Zr<sub>5</sub>Te<sub>6</sub> (P-3m1, No. 164), tellurium vacancy migration, path: the easiest by r2SCAN+rVV10 on a learned potential's paths => migration barrier 1.75 eV
cadmium cyanamide (R-3m, No. 166), Cd<sub>N</sub> center by r2SCAN with HSE06 band edges (remark: further charges may be stable) => no. of unpaired electrons for defect charge +3 0.00, no. of unpaired electrons for defect charge +1 0.00, no. of unpaired electrons for defect charge 0 1, no. of unpaired electrons for defect charge -1 0.00, no. of unpaired electrons for defect charge -3 0.00
(210) NiCs<sub>3</sub>F<sub>7</sub> surface (P4/mbm, No. 127), top layer 2 F, then Cs, F, Cs, Ni (out of CsNiF), F and F, from the bulk band edges by r2SCAN+U => ionisation energy 6.07 eV
Se<sub>2</sub>S (C2, No. 5), Cl<sub>S</sub> center by r2SCAN+rVV10 with HSE06 band edges => no. of unpaired electrons for defect charge +1 0.00, no. of unpaired electrons for defect charge 0 1, no. of unpaired electrons for defect charge -1 0.00
Si (Fd-3m), B migration by the interstitial mechanism, diamond-cubic, charge +1 by HSE06 => migration barrier for 3D percolation 0.75 eV
Ru<sub>2</sub>Ge<sub>3</sub> (Pbcn, No. 60), Al<sub>Ge</sub> center, Wyckoff position 8d at (0.17, 0.07, 0.59) by HSE06 => trap level E<sub>t</sub> − E<sub>v</sub> (0/1-) 0.00 eV, trap depth E<sub>c</sub> − E<sub>t</sub> (0/1-) 0.87 eV
tetragonal zircon bismuth vanadate, Pb<sub>Bi</sub> center by HSE06 => trap level E<sub>t</sub> − E<sub>v</sub> (1+/1-) 0.97 eV, trap depth E<sub>c</sub> − E<sub>t</sub> (1+/1-) 2.78 eV
Cs3YF6 (I4/mmm), (112) surface, ending in F over 2 F, from the bulk band edges by HSE06 => electron affinity (EA) 1.11 eV
IrNiSr<sub>6</sub> (C2/m, No. 12) by r2SCAN+rVV10 => bulk interlayer spacing 6.36 Å, closest atomic contact between neighboring layers 4.36 Å
Ga(IO3)3 (P63), interstitial Li by r2SCAN with HSE06 band edges (remark: further charges may be stable) => zero-phonon energy for hole capture at a centre of charge 0 3.54 eV, relaxation energy E<sub>rel</sub> (hole capture, initial charge 0) 1.73 eV, average phonon energy for hole capture in charge state 0 47 meV, lower bound on the Huang–Rhys factor S for hole capture in charge state 0 37.1, classical barrier height E<sub>b</sub> for nonradiative h⁺ capture at q = 0 0.47 eV, peak photon energy emitted if hole capture by the 0 charge state is radiative 1.81 eV
C<sub>19</sub>H<sub>13</sub>BrO<sub>3</sub>S (P-1, No. 2) by r2SCAN+rVV10 => formation enthalpy -0.11 eV/atom
P-phase copper(I) tetrathiomolybdate, v<sub>Mo</sub> center, in the growth limit that most favours this defect by r2SCAN+rVV10 with HSE06 band edges => formation energy in the +1 charge state with the Fermi level at the valence band maximum 1.65 eV, formation energy in the 0 charge state with the Fermi level at the valence band maximum 1.95 eV, formation energy in the -1 charge state with the Fermi level at the valence band maximum 3.61 eV, formation energy in the -2 charge state with the Fermi level at the valence band maximum 5.83 eV
CuIn3P2Te2 (P-4m2), Fe on Cu's site, in the growth that favours it most by r2SCAN+rVV10 with HSE06 band edges => formation energy in the +1 charge state with the Fermi level at the valence band maximum 1.07 eV, formation energy in the 0 charge state with the Fermi level at the valence band maximum 1.76 eV, formation energy in the -1 charge state with the Fermi level at the valence band maximum 3.31 eV
rhodonite (MnSiO3) (P-1), (01-1) surface, ending in half a plane of O over Mn (out of MnO), O (out of MnO), half a plane of O and Si by r2SCAN+U => local magnetic moment of the topmost Mn atoms 4.03 Bohr magnetons
rock-salt MgSe (Fm-3m), N on Se's site by r2SCAN with HSE06 band edges (remark: further charges may be stable) => zero-phonon transition energy for electron capture by the q = 0 defect 2.14 eV
Mg<sub>2</sub>Na<sub>14</sub>Te<sub>9</sub> (P-3, No. 147), H<sub>i</sub> center, in the growth limit that most favours this defect by r2SCAN+rVV10 with HSE06 band edges => E<sub>form</sub> (E<sub>F</sub> at midgap) 1.99 eV
hexagonal perovskite barium nickelate, Y<sub>Ba</sub> center by r2SCAN with HSE06 band edges => zero-phonon energy for hole capture at a centre of charge 0 2.27 eV, relaxation energy E<sub>rel</sub> (hole capture, initial charge 0) 0.91 eV, average phonon energy for hole capture in charge state 0 48 meV, lower bound on the Huang–Rhys factor S for hole capture in charge state 0 18.9, classical barrier height E<sub>b</sub> for nonradiative h⁺ capture at q = 0 0.50 eV, peak photon energy emitted if hole capture by the 0 charge state is radiative 1.36 eV
ThCuTlSe<sub>3</sub> (Cmcm, No. 63), v<sub>Cu</sub> center, in the growth limit that most favours this defect by r2SCAN+rVV10 with HSE06 band edges => E<sub>form</sub> (E<sub>F</sub> at midgap) 0.00 eV
yavapaiite-type BaSnP<sub>2</sub>O<sub>8</sub>, neutral v<sub>Ba</sub> center, Ba-rich regime by r²SCAN => formation energy without structural relaxation 12.73 eV, change in total magnetic moment 2 Bohr magnetons
(010) diniobium carbide surface (Pbcn, No. 60), top layer Nb<sub>2</sub>C, then Nb<sub>2</sub>C by r²SCAN => γ<sub>surf</sub> 3.06 J/m^2
Ba4HfRu3O12 (R-3m), (01-12) surface, ending in BaO over BaO2 by r²SCAN => O surface-atom displacement along the outward normal, referenced to the slab center -0.13 Å, Ba surface-atom displacement along the outward normal, referenced to the slab center -0.18 Å
Pd<sub>2.25</sub>Ni<sub>0.75</sub>B (Pnma, No. 62), disordered solid solution by r²SCAN => formation enthalpy -0.20 eV/atom
Tl<sub>3</sub>PdSr<sub>4</sub> (P4/mmm, No. 123), neutral v<sub>Pd</sub> center, Pd-rich regime by r²SCAN => E<sub>f</sub> 0.93 eV
(100) HgBa surface (Pm-3m, No. 221), top layer a half layer of Hg, then Ba by r²SCAN => workfunction 3.25 eV
SrSi<sub>7</sub>P<sub>10</sub> (P1, No. 1), H<sub>i</sub> center, in the growth limit that most favours this defect by r2SCAN with HSE06 band edges => E<sub>form</sub> (E<sub>F</sub> at midgap) 0.57 eV
GaMgY (P-62m, No. 189), pair of Ga_Mg and Mg_Ga antisite defects, charge: 0 by r²SCAN => energy required to interchange two atoms on nearby lattice sites 1.18 eV
(40-1) Bi<sub>3</sub>S<sub>4</sub> surface (C2/m, No. 12), top layer Bi, then S and, on the other side, top layer S, then Bi by r2SCAN+rVV10 => average surface energy of the two slab faces 0.15 J/m^2, half the trace of the mean surface stress tensor (tensile positive) 0.6 N/m
SnTiBa<sub>2</sub>O<sub>6</sub> (Fm-3m, No. 225), Fe<sub>Sn</sub> center by HSE06 (remark: further charges may be stable) => trap level E<sub>t</sub> − E<sub>v</sub> (0/1-) 0.75 eV, trap depth E<sub>c</sub> − E<sub>t</sub> (0/1-) 3.73 eV, trap level E<sub>t</sub> − E<sub>v</sub> (1-/2-) 2.67 eV, trap depth E<sub>c</sub> − E<sub>t</sub> (1-/2-) 1.81 eV
yttrium pentaphosphate (C2/c, No. 15), N<sub>O</sub> center, at (0.24, 0.24, 0.64), Wyckoff 8f, defect E<sub>form</sub> minimized over allowed chemical potentials by r2SCAN with HSE06 band edges (remark: further charges may be stable) => formation energy in the 0 charge state with the Fermi level at the valence band maximum 2.31 eV, formation energy in the -1 charge state with the Fermi level at the valence band maximum 4.49 eV
ordered GeTe<sub>0.5</sub>Se<sub>0.5</sub> (Pm, No. 6), pair of Ge_Te and Te_Ge antisite defects, charge: 0 by r2SCAN+rVV10 (remark: ends as another defect, in which an exchanged atom lies far from the site that it was given) => energy required to interchange two atoms on nearby lattice sites 0.94 eV
(01-12) BaSeF<sub>6</sub> surface (R-3m, No. 166), top layer F, then 2 F by r²SCAN => γ<sub>surf</sub> 0.26 J/m^2
Gd<sub>0.5</sub>La<sub>1.5</sub>O<sub>3</sub> (P-3m1, No. 164), disordered solid solution by r²SCAN => average volume per atom 15.9 Å³ per atom